Computed values

Within r2SCAN+rVV10, the reaction O-H* + AlMe3 → O-AlMe2* + CH4 (first ligand exchange) on α-cristobalite SiO2(101) with 4.9 single silanols per nm² (1.63 nm² cell) is found to have a product-state bond length of the newly formed Al–O bond of 1.75 angstrom. Within r2SCAN+rVV10, the reaction O-H* + AlMe2(OiPr) → O-AlMe2* + iPrOH (AlMe2(OiPr) = isopropoxodimethylaluminium) on amorphous HfO2 with 6.7 OH per nm² (1.19 nm² cell) (remark: one patch of a glass that a learned potential made) is found to have a bond distance of the new Al-O bond in the final state of 1.86 angstrom.